Task: estimate the DFT (r2SCAN) result for Pt<sub>5</sub>ZnAl<sub>2</sub> (space group Cmmm, orthorhombic).
Answer: abs(C<sub>Q</sub>) for Al 0.903 MHz and max. NQR freq. (Al) 0.265 MHz

Q: What does DFT (r2SCAN) give for VCoPdPt (space group I-4m2, tetragonal)?
A: The V 3d orbital occupancy per atom is 3.8, the occupied V 3d band center relative to the Fermi level is -2.15 eV, the Co 3d orbital occupancy per atom is 7.7, the occupied Co 3d band center relative to the Fermi level is -2.49 eV, the Pd 4d orbital occupancy per atom is 9.2 and the occupied Pd 4d band center relative to the Fermi level is -3.72 eV.

Q: What does DFT (r2SCAN) give for Hf<sub>4</sub>InC<sub>2</sub>P (space group P-6m2, hexagonal)?
A: The occupied C 2p band center relative to the Fermi level is -3.40 eV, the P 3p orbital occupancy per atom is 3.8 and the occupied P 3p band center relative to the Fermi level is -3.15 eV.

Q: What does DFT (r2SCAN) give for SrRu<sub>2</sub>IrGa<sub>4</sub> (space group R-3m, rhombohedral)?
A: The DOS(E<sub>F</sub>) (with SOC) is 0.49 per eV per atom.